transition-state theory on optB88-vdW//r2SCAN+rVV10 gives the reaction [C6H6N]H* + HfCl4 → [C6H6N]HfCl3* + HCl at a full inhibitor layer of aniline (bound by aniline → aniline*; 1.8 per nm²) on bare Pt(111) (1.67 nm² cell, gas at 10 Pa) (remark: not checked against measurements; no saddle was found; the products lie above the transition state; with estimated vibrations) a log10(r_net / s⁻¹) per site at 150 °C, competing reactions neglected of -8.1, a log10(r_net / s⁻¹) per site at 250 °C, competing reactions neglected of -4.5 and a log10(r_net / s⁻¹) per site at 350 °C, competing reactions neglected of -3.4.

B3LYP-D4/C-PCM gives the first transition state in the aqueous oxidation of the Ge-H bond of GeH(SiH3)F-H (a cluster model of SiGe) by H2O2 (3 further explicit waters, etchant at 1 mol/L, multistep oxidation; at this point: Ge-O forms and 2 H transfers) a Ge–H distance to the leaving group of 1.538 angstrom, an imaginary frequency (absolute value) of 519 1/cm, a Ge-O distance (forming bond) of 2.048 angstrom and a forming bond–leaving group bond angle of 89 degrees.

optB88-vdW//rev-vdW-DF2 predicts that adsorbed NH₂ on Ru(0001) with preadsorbed O at 5.9 atoms/nm² (lateral cell area: 1.02 nm²) (remark: the same calculation in rev-vdW-DF2 missed its lab check on clean surfaces) has a ΔE_form (ref. NH₃(g) and H₂(g)) of -0.49 eV and a ΔE_ads relative to the clean surface (positive = weaker adsorption) of 0.25 eV.

r2SCAN+rVV10 predicts that Fe_5 cluster on monolayer MoS₂ (unreacted with the surface) (remark: this method missed its lab check; rests on an intact structure that is metastable against reacting with the surface; the flat form isn't level) has an energy of the heaped or upright form less the flat-lying form of -0.87 eV.